{"formula": "trirutile-type Ta2NiO6", "case": "point defect Ge_Ni, 1/4 substitution", "xc": "HSE", "remark": "doubtful: it includes the strain energy of another functional's geometry", "substitutional energy [eV]": 2.4}
{"formula": "Pd7Pt3", "sg": "P-1, triclinic", "xc": "SOGGA11", "average DOS within approximately ±0.4 eV of the Fermi level [states/eV per atom]": 1.674}
{"formula": "BiSBr", "sg": "P21/m, monoclinic", "case": "isolated sheet, 2-layer", "xc": "rVV10", "EA [eV]": 5.2}
{"formula": "AlBa3O", "sg": "Pm-3m, cubic", "xc": "GGA-PBEsol", "average DOS within approximately ±0.4 eV of the Fermi level [states/eV per atom]": 0.815, "G_H [GPa]": 18.05, "aggregate Young's modulus Y (VRH) [GPa]": 46.51, "single-crystal elastic constant C11 [GPa]": 59.62, "single-crystal elastic constant C12 [GPa]": 25.16, "single-crystal elastic constant C44 [GPa]": 18.62}